Calculated properties

amorphous InGaZnO4 cooled from the melt at 270 K/ps, Zn atom (bonded to 4 O; to 5 O without the defect; 3.92 Å from the defect) at an O vacancy holding one H (charge -1; as H on metal; the missing O was bonded to 1 In, 1 Ga and 2 Zn; nearest metals Ga at 1.9 Å, In at 2.2 Å, Zn at 2.2 Å, Zn at 2.7 Å and Zn at 3.6 Å) | LAK on r²SCAN geometries (remark: such values missed their lab check; a learned potential made the glass; it may ionize in a larger cell; metals trap two of the electrons, and in HSE06 such forms are almost never as stable as charge +1) | nuclear quadrupole coupling constant C_Q of ⁶⁷Zn 28.3 MHz
the gas-phase reaction Al(Me-amd)I2 → AlI2 + Me-amd, Me-amd: N,N'-dimethylacetamidinate | ωB97M(2)//PBE0-D3(BJ) (remark: not checked against measurements) | ΔH_r(T = 298 K) 506.8 kJ mol⁻¹
YPd in #63 | RPBE (remark: not checked against measurements) | a-axis Drude plasma energy squared 19.6 eV² | square of the intraband plasma energy along the b axis 12.4 eV² | square of the intraband plasma energy along the c axis 29.7 eV²
InMe3 adsorbed on α-quartz SiO2(0001) with 9.7 geminal silanols per nm², molecular adsorption, coverage 0.70 nm⁻² | r²SCAN+rVV10 | shortest bond length between an In atom of the adsorbate and an O atom of the surface 2.42 Å | largest In-C bond length change upon adsorption 0.039 Å
the gas-phase dissociative ionization e⁻ + CuCp(CO) → CuCp + CO⁺ + 2 e⁻ | B2GP-PLYP-D3(BJ)//ωB97X-D3(BJ) (remark: not checked against measurements) | 0 K thermochemical limit for the reaction 16.22 eV
pristine W(110), Mo(CO)6 adsorbed on a full inhibitor layer of benzaldehyde (bound by benzaldehyde → C7H5O* + ½ H2; 2.0 per nm²), less one molecule per cell,, lateral cell area: 1.48 nm² | r²SCAN+rVV10 (remark: the adsorbed molecule has taken so much charge that it has all but reacted) | d(C_ads–W_surf), shortest 2.07 Å | Mo height of the precursor above the pristine layer's top heavy atom 0.1 Å | net Bader charge of the adsorbed molecule -3.25 e
Σ73 (981)[-111] symmetric tilt grain boundary in bcc Mo | r²SCAN | minimum Mo-Mo distance 2.45 Å
clean, unfunctionalized surface of amorphous Al2O3, (dimethylamino)trimethylsilane adsorbed, lateral cell area: 1.11 nm² | transition-state theory on HSE06-D3(BJ)//r²SCAN+rVV10 (remark: not checked against measurements; one patch of a glass that a learned potential made) | activation energy of non-dissociative desorption at 250 °C (Arrhenius) 1.84 eV | log10 of the molecular desorption rate constant in s⁻¹ at 150 °C -2.8 | log10 of the molecular desorption rate constant in s⁻¹ at 250 °C 1.4 | log10 of the molecular desorption rate constant in s⁻¹ at 350 °C 4.3 | log10 of the molecular desorption rate constant in s⁻¹ at 450 °C 6.3
Cl substituting for Si at the coincidence interface of B20 CoSi(001) with Ti(0001), substituting for Si 0.2 Å from the interface plane, towards the Ti, one solute atom per 1.15 nm², matched at 6:15 surface cells, rotated by 0°, Ti strained by 3.4% and -0.5% | r²SCAN (remark: not checked against measurements; an idealized interface, with no sites tried inside the Ti; the partner has distorted; a lower structure may exist; a lower, rearranged form isn't counted; the host has moments that may be an artifact; the interface was relaxed in a higher electronic state; the solute relaxes over 1 Å off that site) | impurity segregation energy with respect to a substitutional lattice site in bulk CoSi (negative if bound) -3.02 eV
Si(110) slab with H atoms on the remaining surface sites, band of the bend of H bonded to Ge and Si (mixed with the bend of SiH bonded to three Si; the lower in wavenumber of 2 such; one mode per cell) at the reacting site after the step GeH3* → GeH* + H2(g) (at two bonded surface atoms (Si-GeH3 and Si-H)), lateral cell size 1.3 nm² | GGA-PBEsol (remark: not checked against measurements; the product may have lower forms) | IR intensity per cell with the field normal to the surface 0.0 km/mol
cubic hafnium mononitride (HfN) in Fm-3m, Au substitutional on N | RPBE on r²SCAN geometries (remark: not checked against measurements) | dissolution energy of Au with bulk Au and N2 as reference states 7.02 eV
gas-phase silylation Co(tmeda)Cl2 + SiH4 → Co(tmeda)(SiH3)Cl + HCl, tmeda: tetramethylethylenediamine | transition-state theory with Eckart tunneling on ωB97M-V//ωB97X-D3(BJ) (remark: not checked against measurements) | high-pressure-limit log₁₀(reaction efficiency per collision) at 100 °C -26.8 | high-pressure-limit log₁₀(reaction efficiency per collision) at 200 °C -22.0 | high-pressure-limit log₁₀(reaction efficiency per collision) at 300 °C -18.8 | high-pressure-limit log₁₀(reaction efficiency per collision) at 400 °C -16.5
Si(001) 2×1 surface, H-terminated away from the reaction site, with one As atom immediately beneath the site, reaction SiH2Cl2(g) → SiH2Cl* + Cl* (dissociative adsorption) at the two atoms of one dimer (bare Si and bare Si), 2.36 nm² slab cell | transition-state theory on rev-vdW-DF2//r²SCAN+rVV10 (remark: r2SCAN+rVV10 missed its lab check on barriers; a barrierless path may exist) | log10 of the reaction rate per free site in s⁻¹ from the gas at 1 Torr and 400 °C 1.3 | log10 of the reaction rate per free site in s⁻¹ from the gas at 1 Torr and 600 °C 1.3 | log10 of the reaction rate per free site in s⁻¹ from the gas at 1 Torr and 800 °C 1.4 | log10 of the reaction rate per free site in s⁻¹ from the gas at 1 Torr and 1000 °C 1.5 | log10[k(400 °C)/s⁻¹], starting from the adsorbed state 9.6 | log10[k(600 °C)/s⁻¹], starting from the adsorbed state 10.1
amorphous indium gallium zinc oxide with an atomic ratio of In:Ga:Zn = 1:1:2, O atom (bonded to 1 In, 1 Ga and 1 Zn; 3.91 Å from the defect) at interstitial H (charge -1; as a hydroxyl; nearest metals Zn at 2.4 Å, Zn at 2.5 Å, Zn at 2.6 Å, In at 2.8 Å and Zn at 3.1 Å) | HSE06 on r²SCAN geometries (remark: such values missed their lab check; a learned potential made the glass; it may ionize in a larger cell; metals trap two of the electrons, and in HSE06 such forms are almost never as stable as charge +1) | ¹⁷O C_Q 5.79 MHz
Rh(hfac)(CO)2/H2 thermal ALD process for Rh on Rh(111), doses: 10 Pa for 2 s then 100 Pa for 10 s, with 5 s purges, hfac: hexafluoroacetylacetonate | a mean-field microkinetic model on r²SCAN+rVV10//rev-vdW-DF2 (worse than guessing on published processes) (remark: this model missed its lab check; the model has no sink for the precursor's carbon, so any that stays limits growth; the slab's lower magnetic state isn't used) | onset temperature of the ALD window in a scan from 50 to 400 °C 175 °C
gaseous VMe2⁻, quintet, anion of: dimethylvanadium | ωB97X-D3(BJ) | zero-point vibrational energy 1.794 eV